crystal & system & theory & root-mean-square radius of the extra electron's orbital in the relaxed anion [Å] \\
\hline
gaseous GaMePh & name: methyl(phenyl)gallium & ωB97M-V//ωB97X-D3(BJ) & 2.1 \\